DFT results

Compound  Symmetry  Theory  Remark  Energy of mixing from GaTe and AlTe in the Fm-3m structure [meV/atom]
ordered Al<sub>0.5</sub>Ga<sub>0.5</sub>Te  #123  DFT-LDA  doubtful  -8.692
AlGa3Te4  Pm-3m  DFT-LDA  doubtful  -6.205